Simulation summary

Mg2PdAgSnSb (Pmm2); r2SCAN+rVV10; heat of formation: -0.41 eV/atom
Fe3Ir (Fm-3m, No. 225); r2SCAN; heat of formation: -0.16 eV/atom